Simulation summary

- the gas-phase ion-pair formation e⁻ + RuO2I2 → RuO2I⁻ + I⁺ + e⁻: PBE0-D3(BJ)//ωB97X-D3(BJ) (remark: not checked against measurements; includes a large, rough spin-orbit shift) thermochemical threshold at 0 K 8.65 eV
- monoclinic hafnium(IV) oxide, Re_Hf center, total spin moment of 0 μB in the +3 charge state and 1 μB in the +2 charge state: r²SCAN (remark: such values missed their lab check) emission bandwidth at 0 K for electron capture by a center of charge +3 0.50 eV